First-principles data

According to r²SCAN+rVV10, a neutral S vacancy in GaGeS (P-3m1, No. 164) (S-rich growth conditions) has a formation energy of 3.6 eV.